Computed values

We ran HSE06+D3(BJ) on As4Se5 in P21/m (at 6 GPa) and found that its volume is 21.8 Å³/atom. When BeZn3Te4 in P-43m is calculated with MACE-MPA-0 (machine-learned potential), the volume is 28.0 Å³/atom. We ran PBEsol on Li2AlCoO4 in P2/m and found that its volume is 8.0 Å³/atom. When tetragonal ordered W₀.₅Mo₀.₅Ge₂ in P4/mmm is calculated with HSE06, the volume is 14.9 Å³/atom. We ran PBEsol on orthorhombic Al₃PAs₂ in Imm2 and found that its volume is 22.1 Å³/atom. We ran PET-MAD-S 1.6 (machine-learned potential) on monoclinic ordered Ga₀.₈Al₀.₂ in C2/m and found that its volume is 17.1 Å³/atom. When tetragonal ordered Hf₀.₅Zr₀.₅NbGe in I4mm is calculated with PET-MAD-S 1.6 (machine-learned potential), the volume is 18.5 Å³/atom. We ran r²SCAN on rhombohedral Ru₃MoSi₄ in R3 and found that its volume is 13.3 Å³/atom. We ran HSEsol on cubic RuScCa₂O₆ in Fm-3m (remark: not the ground state) and found that its volume is 11.9 Å³/atom. When monoclinic ordered Sn₀.₄Ge₀.₆S₀.₄Te₀.₆ in Cm (-1% uniaxial strain along [100]) is calculated with PET-MAD-S 1.6 (machine-learned potential), the volume is 27.1 Å³/atom. We ran r²SCAN on trigonal ordered In₀.₅Ga₀.₅P in P3m1 (at 1.5 GPa) and found that its volume is 22.5 Å³/atom. We ran SCAN on Pb2SSe in I41/amd and found that its volume is 27.7 Å³/atom.